Calculated properties

| Compound | Symmetry | Case | Method | Result |
|---|---|---|---|---|
| Au2In4Ag3Sn | Amm2, orthorhombic | - | PET-OMAD-S (machine-learned potential) | formation energy from the elements -0.03 eV per atom |
| PtPb | P63/mmc | (10-10) surface, 3.8 Å film | DFT (PBE) | electron work function 4.03 eV |
| TiMo3Se3Te5 | P3m1, trigonal | Br substitutional on Se (site 3 of 3), 1 of 9 replaced | rev-vdW-DF2 | lattice parameter along the a axis 3.492 angstrom; cell parameter along the c axis 27.04 angstrom; mean dopant-site bond length (CN = 3) 2.652 angstrom; ΔV/V (per-atom volumes) 0.183 % |
| CuZnSe2 | R3m, rhombohedral | - | MACE-MPA-0 (machine-learned potential) | elastic tensor component C44 14.98 GPa; Poisson's ratio (Voigt–Reuss–Hill average) 0.355; polycrystalline longitudinal elastic wave velocity v_l 3.860 km s⁻¹; polycrystalline shear wave velocity 1.830 km s⁻¹; elastic Debye temperature θ_D 217.1 K |